SevenNet-0 (machine-learned potential) gives Mn2PtGe (P4/mmm) (-2.4% uniaxial strain along [100]) a frequency of the lowest Γ-point optical mode (negative values denote imaginary frequencies) of -62.88 cm^-1.